[r2SCAN] ScInGa2 (P4/mmm): nearest neighbours (In–Ga) = 2.97 Å, nearest neighbours (Sc–Ga) = 2.97 Å
[r2SCAN] Ti3AuC (P21/m): nearest neighbours (Ti–C) = 2.08 Å, nearest neighbours (Ti–Au) = 2.75 Å
[r2SCAN] Ba2CuSn3 (Fmmm): nearest neighbours (Cu–Sn) = 2.56 Å, nearest neighbours (Ba–Sn) = 3.69 Å
[r2SCAN+rVV10] Tl2SrTe2 (R-3m): nearest neighbours (Tl–Te) = 3.22 Å, nearest neighbours (Sr–Te) = 3.33 Å
[r2SCAN] NbVB3 (Cmcm): nearest neighbours (B–B) = 1.77 Å, nearest neighbours (V–B) = 2.23 Å, nearest neighbours (Nb–B) = 2.39 Å
[r2SCAN] SrAg2Si2 (P4/nmm): nearest neighbours (Ag–Si) = 2.54 Å, nearest neighbours (Sr–Si) = 3.33 Å
[r2SCAN] CeNiIn (P-62m): nearest neighbours (Ni–In) = 2.69 Å, nearest neighbours (Ce–Ni) = 2.98 Å
[r2SCAN] Hf4CoAuP2 (Pm): nearest neighbours (Co–P) = 2.33 Å, nearest neighbours (Au–P) = 2.56 Å, nearest neighbours (Hf–Co) = 2.59 Å, nearest neighbours (Hf–P) = 2.59 Å
[r2SCAN+U] K2LiNpBr6 (P21/c): nearest neighbours (Li–Br) = 2.74 Å, nearest neighbours (Np–Br) = 2.90 Å, nearest neighbours (K–Br) = 3.30 Å
[r2SCAN+rVV10] Cs3UPu2S6 (C2/m): nearest neighbours (U–S) = 2.80 Å, nearest neighbours (Pu–S) = 2.83 Å, nearest neighbours (Cs–S) = 3.48 Å
[r2SCAN+rVV10] Na4SiSe4 (Pnma): nearest neighbours (Si–Se) = 2.27 Å, nearest neighbours (Na–Se) = 2.84 Å
[r2SCAN+rVV10] SrP4 (P21/c): nearest neighbours (P–P) = 2.16 Å, nearest neighbours (Sr–P) = 3.01 Å
[r2SCAN+U] LiCuMn2O6 (Cm): nearest neighbours (Cu–O) = 1.84 Å, nearest neighbours (Mn–O) = 1.84 Å, nearest neighbours (Li–O) = 1.96 Å
[r2SCAN] Ca2CuZn6 (P-3m1): nearest neighbours (Cu–Zn) = 2.58 Å, nearest neighbours (Zn–Zn) = 2.58 Å, nearest neighbours (Ca–Zn) = 3.03 Å
[r2SCAN+rVV10] KTl2TaSe4 (I-42m): nearest neighbours (Ta–Se) = 2.40 Å, nearest neighbours (Tl–Se) = 3.19 Å, nearest neighbours (K–Se) = 3.30 Å
[r2SCAN+rVV10] FeTa2S6 (C2/m): nearest neighbours (Fe–S) = 2.24 Å, nearest neighbours (Ta–S) = 2.49 Å